DFT results

## amorphous InGaZnO4 of low density (4.75 g/cm³), O atom (bonded to 1 Ga and 2 Zn; 2.88 Å from the defect) at an O vacancy holding two H (charge +2; as one H on metal and a hydroxyl; the missing O was bonded to 2 In and 1 Ga; nearest metals Ga at 1.7 Å, In at 2.0 Å, In at 2.4 Å, Ga at 3.3 Å and Zn at 3.8 Å)
r²SCAN results
remark: such values missed their lab check; a learned potential made the glass
¹⁷O quadrupolar coupling constant C_Q: 4.34 MHz
asymmetry parameter η of the electric field gradient tensor: 0.81